DFT results

crystal & space group & case & theory & remark & result \\
\hline
Pb8S5Se3 & P2/m & Te substituting for Se (site 1 of 2), 1 in 6 & DFT (r2SCAN) & - & theoretical widest gap near the Fermi level 0.587 eV; theoretical gap between filled and empty levels 0.587 eV \\
M-type gadolinium tantalate & C2/c, #15 & Re atom occupying a Ta lattice site (Re$_\text{Ta}$), doped with 25% rhenium & hybrid DFT (HSE06) & doubtful & theoretical widest gap near the Fermi level 2.344 eV \\
LaGa$_{2}$Ge$_{2}$ & P-3m1, #164 & - & hybrid DFT (HSE06) & doubtful: it includes the strain energy of another functional's geometry & formation energy -0.48 eV/atom \\
Nb2Ti3C5 & C2/m & - & DFT (r2SCAN) & - & lattice constant a 10.31 Å; lattice constant b 3.110 Å; lattice constant c 7.610 Å; density 6.096 g/cm³; mean distance to the nearest neighbour 2.160 Å; β of the conventional cell 119.6 ° \\
LuAlO$_{3}$ (LuAP) & Imma, #74 & Si atom occupying an Al lattice site (Si$_\text{Al}$), site fraction 1/8 & DFT (r2SCAN) & - & lattice constant a 5.179 Å; lattice constant b 7.293 Å; lattice constant c 5.204 Å; mean distance from the doped site to its 6 nearest neighbours 1.798 Å; change in volume per atom -0.922 % \\
Zr$_{2}$AuC & Cmcm, #63 & - & DFT (PBEsol) & - & formation energy -0.81 eV/atom \\
RhNiCuGa & - & (110) surface slab, about 8 Å thick, with manganese in place of the outermost copper & hybrid DFT (HSE06) & - & work function 4.53 eV \\
(10-10) Cd$_{2}$ZnSe$_{3}$ surface & P31m, #157 & 12.6 Å thin film & DFT (PBEsol) & - & ionization potential 5.76 eV \\
In$_{7}$GaSe$_{8}$ & Cm, #8 & isolated sheet, 1-layer & N12 & doubtful & ionization potential 5.63 eV \\
InGa$_{5}$P$_{4}$As$_{2}$ & C222, #21 & neutral Ga vacancy defect (Vac$_\text{Ga}$) (site 2 of 3), 24-site supercell, all Δμ = 0 relative to the elemental phases & hybrid DFT (HSE06) & doubtful: it includes the strain energy of another functional's geometry & formation energy 4.69 eV \\
Pd$_{5}$Au & C2/m, #12 & - & AM05 & - & density of states within about 0.2 eV of the Fermi level 1.881 states/eV per atom \\
Sc$_{3}$Ru$_{2}$Ni & P4/mmm, #123 & - & DFT (PBEsol) & - & formation energy -0.55 eV/atom \\
MnGeS$_{4}$ & C2/m, #12 & - & r2SCAN+rVV10 & - & lattice constant a 12.77 Å; lattice constant b 3.384 Å; lattice constant c 5.906 Å; density 3.734 g/cm³; mean distance to the nearest neighbour 2.356 Å; β of the conventional cell 117.0 ° \\
TaNb$_{3}$Ni$_{12}$ & Immm, #71 & - & MACE-MPA-0 (machine-learned potential) & - & formation energy -0.30 eV/atom \\
NiAu3 & C2/m & Pd substituting for Ni, 1 in 8 & DFT (PBEsol) & - & substitution energy -0.57 eV \\
LaMnRuC$_{2}$ & I-4m2, #119 & neutral Ru vacancy defect (Vac$_\text{Ru}$), 25-atom host supercell & DFT (PBEsol) & - & spin polarisation near the Fermi level -20.04 %; net spin moment of the cell 4.306 μB; largest spin moment on one atom 1.836 μB \\